Y2RhCu (P4/mmm) | r2SCAN | shortest Y–Cu distance 2.98 Å | shortest Y–Rh distance 2.98 Å
LaNiPd2Ga4 (R-3m) | r2SCAN | shortest Ni–Ga distance 2.51 Å | shortest Pd–Ga distance 2.55 Å | shortest La–Ga distance 3.14 Å
Ba3Mg2Zn3 (Cmcm) | r2SCAN | shortest Mg–Zn distance 2.83 Å | shortest Ba–Zn distance 3.37 Å
LaIn3Te4 (R-3m) | r2SCAN+rVV10 | shortest In–Te distance 3.09 Å | shortest La–Te distance 3.22 Å
Sr2SbO2Te2 (C2/m) | r2SCAN+rVV10 | shortest Sb–O distance 2.09 Å | shortest Sr–O distance 2.43 Å | shortest Sb–Te distance 3.00 Å
K2NaV5O14·5H2O (P-1) | r2SCAN | shortest O–H distance 0.97 Å | shortest V–O distance 1.59 Å | shortest Na–O distance 2.31 Å | shortest K–O distance 2.74 Å
LaPd2Si2 (P4/nmm) | r2SCAN | shortest Pd–Si distance 2.46 Å | shortest La–Si distance 3.25 Å
C20H20Cl2CoN4O10 (P-1) | r2SCAN+rVV10 | shortest H–O distance 0.97 Å | shortest H–C distance 1.08 Å | shortest N–C distance 1.34 Å | dNN(C–C) 1.38 Å | shortest O–Cl distance 1.44 Å | shortest Co–O distance 2.01 Å
NiPt4Zn5 (P4/mmm) | r2SCAN | shortest Ni–Zn distance 2.49 Å | shortest Pt–Zn distance 2.65 Å
PtSe2O5 (C2/c) | r2SCAN+rVV10 | shortest Se–O distance 1.69 Å | shortest Pt–O distance 2.02 Å
NaAg2Br4 (Imma) | r2SCAN+rVV10 | shortest Ag–Br distance 2.64 Å | shortest Na–Br distance 2.81 Å
Ca2Ir2ZnGe3 (Cm) | r2SCAN | shortest Ir–Ge distance 2.48 Å | shortest Ir–Zn distance 2.59 Å | shortest Ca–Ir distance 2.92 Å
MgBeS2 (P-4m2) | r2SCAN | shortest Be–S distance 2.17 Å | shortest Mg–S distance 2.41 Å
V3Co4Ga (P4/mmm) | r2SCAN | shortest V–Co distance 2.48 Å | shortest Co–Ga distance 2.50 Å
Pb4CrSb3O13 (R3m) | r2SCAN+U | shortest Sb–O distance 1.95 Å | shortest Cr–O distance 2.00 Å | shortest Pb–O distance 2.27 Å
Ba8Pd2As (P-1) | r2SCAN+rVV10 | shortest Ba–Pd distance 3.26 Å | shortest Ba–As distance 3.34 Å